DFT results

At the GGA-PBEsol level, zinc-substituted bulk Al0.75Sc0.25N in the graphite-like hexagonal phase (sheets held planar, 18.8% of cations substituted, compensated by removing 6.25% of the nitrogen) (cell and ions relaxed to zero stress, single Al27Sc12Zn9N45 SQS cell) (remark: not checked against measurements) shows an energy relative to the wurtzite phase of 24.3 meV per formula unit.

At the r²SCAN level, zinc-blende-type Al0.83Sc0.17N alloyed with La at a cation fraction of 4.17% (cell and ions relaxed to zero stress, single Al38Sc8La2N48 SQS cell) (remark: not checked against measurements) shows an energy relative to the wurtzite phase of 77.2 meV per formula unit.

At the GGA-PBEsol level, zinc-blende-type AlN alloyed with B at a cation fraction of 25% (cell and ions relaxed to zero stress, single Al36B12N48 SQS cell) (remark: not checked against measurements) shows an energy relative to the wurtzite phase of 41.3 meV per formula unit.

At the HSE06 on r2SCAN+rVV10 geometries level, magnesium-substituted bulk Al0.67Sc0.33N in the graphite-like hexagonal phase (sheets held planar, 12.5% of cations substituted, compensated by removing 4.17% of the nitrogen) (cell and ions relaxed to zero stress, single Al26Sc16Mg6N46 SQS cell) (remark: not checked against measurements) shows an energy relative to the wurtzite phase of 13.1 meV per formula unit.

At the r²SCAN level, layered hexagonal (held flat) GaN with Er on 8.33% of the cation sites (stress-free, one quasi-random Ga44Er4N48 cell) (remark: not checked against measurements) shows an energy relative to the wurtzite phase of 423.6 meV per formula unit.

At the HSE06 on r2SCAN+rVV10 geometries level, scandium-doped GaN, rocksalt phase, doping level 25% of cation sites (cell and ions relaxed to zero stress, single Ga36Sc12N48 SQS cell) (remark: the same calculation in r2SCAN+rVV10 missed its lab check) shows an energy relative to the wurtzite phase of 502.0 meV per formula unit.

At the LDA level, rock salt-type GaN:Ca,Zr (8.33% Ca, 8.33% Zr, relative to all cations) (cell and ions relaxed to zero stress, single Ga40Ca4Zr4N48 SQS cell) (remark: the same calculation in r2SCAN+rVV10 missed its lab check) shows an energy relative to the wurtzite phase of 570.4 meV per formula unit.

According to GGA-PBEsol, layered hexagonal GaN co-doped with 12.5 cat% Ca and 12.5 cat% Zr, held flat (cell and ions relaxed to zero stress, single Ga36Ca6Zr6N48 SQS cell) (remark: not checked against measurements) has an energy relative to the wurtzite phase of 254.8 meV per formula unit.